Computed values

Ba3MgSi2 [Ibam] by r²SCAN shifted to the HSE06 gap -> long-wavelength index of refraction 3.98, high-frequency relative permittivity 15.8, refractive index n (λ = 589 nm) 4.19, birefringence Δn at long wavelengths 0.575, birefringence at a wavelength of 589 nm 0.967, photon energy at which the direct absorption coefficient reaches 1 μm⁻¹ 0.66 eV
telluronevskite (Bi3TeSe2) [P-3m1] by r²SCAN+rVV10 -> shear modulus G 19.6 GPa, elastic modulus (E) 49.7 GPa, Poisson ratio (ν) 0.27, calculated density 8.00 g/cm^3, bulk modulus of elasticity 33.0 GPa, A^U 2.1